First-principles data

Calculations on Ni<sub>5</sub>Si<sub>3</sub> (space group Cmmm) with r2SCAN-L yield a near-Fermi-level density of states (DOS, window half-width ≈ 0.2 eV) of 0.444 states/eV per atom.
Calculations on Ti6TaAl5 (space group Cmmm) with vdW-DF-cx (remark: doubtful: it includes the strain energy of another functional's geometry) yield an E<sub>f</sub> of -0.31 eV atom⁻¹.
Calculations on Te<sub>3</sub>V (space group Cmcm) (under 1 GPa) with SG4 yield a calculated E<sub>g</sub> of 0.00 eV.
Calculations on F<sub>6</sub>PbRe (space group R-3m) with r²SCAN yield an E<sub>f</sub> of -2.43 eV atom⁻¹.
With HSE06, we obtain for La<sub>5</sub>OsSe<sub>4</sub> (space group I4/m) a calculated E<sub>g</sub> of 0.00 eV.
With PET-OMat-S (machine-learned potential), we obtain for Zr2PtCo3Si4 (space group P-4m2) a bulk modulus K of 179 GPa.
With HSE06, we obtain for AuCuLi<sub>8</sub> (space group I4<sub>1</sub>/a) (-0.5% biaxial strain parallel to (001)) an atomic volume of 16.2 Å³ per atom.
With r2SCAN+SOC, we obtain for AlCrLu<sub>2</sub>O<sub>6</sub> (space group P4/mmm) (remark: not the ground state) a maximum site-projected spin moment of 2.717 μB and a maximum on-site orbital magnetic moment (absolute value) of 0.020 μB.
With PBEsol, we obtain for Ge<sub>2</sub>In<sub>4</sub>La<sub>2</sub>Rh (space group I4/mmm) an E<sub>f</sub> of -0.60 eV atom⁻¹.
With HSE06, we obtain for orthorhombic Ag<sub>3</sub>Sn (+1% biaxial strain parallel to (100)) a near-Fermi-level density of states (DOS, window half-width ≈ 0.2 eV) of 0.237 states/eV per atom, a ΔE vs. the undeformed cell of 1.591 meV atom⁻¹ and an average of the two in-plane principal stresses (tension taken as positive) of 1.239 GPa.
Calculations on Y3SbO6 (space group R-3) with PBEsol yield a single-crystal elastic constant C33 of 196.6 GPa, a single-crystal elastic constant C44 of 52.33 GPa, a Hill-averaged Poisson ratio of 0.331, an aggregate compressional wave velocity V<sub>P</sub> of 6.322 km/s, a polycrystalline transverse sound velocity of 3.181 km/s and an elastic Debye temperature θ<sub>D</sub> of 431.3 K.
With MACE-MPA-0 (machine-learned potential), we obtain for Co<sub>2</sub>HgRhSc<sub>4</sub> (space group R-3m) (-2.4% biaxial strain parallel to (0001)) an atomic volume of 16.9 Å³ per atom.
With PBEsol, we obtain for CoFePd<sub>2</sub> (space group Imm2) a net spin moment of 1.33 μB/atom.
Calculations on Mo<sub>2</sub>NbS<sub>3</sub>SeTe<sub>2</sub> (space group Cm) with rVV10 yield a calculated E<sub>g</sub> of 0.00 eV.
With SCAN, we obtain for AuMgY<sub>2</sub> (space group Fm-3m) (ε<sub>biax</sub> = +2% in the (111) plane, all other strains zero) a near-Fermi-level density of states (DOS, window half-width ≈ 0.2 eV) of 0.701 states/eV per atom and a ⟨v<sub>F</sub>⟩ of 4.139 10⁵ m/s.
With PBEsol, we obtain for GaAlP2 (space group P3m1) (-1% biaxial strain in the (0001) plane) a relative change in the (0001) interplanar spacing of 0.471 %.